Computed values

Crystal & Space group & Case & Method & Lowest zone-center optical phonon frequency (negative if imaginary) [cm⁻¹] \\
\hline
YSeH & P-6m2, hexagonal & uniaxial [11-20] strain of -2.4% & PET-OMAD-S+D3(BJ) (machine-learned potential) & 208.3 \\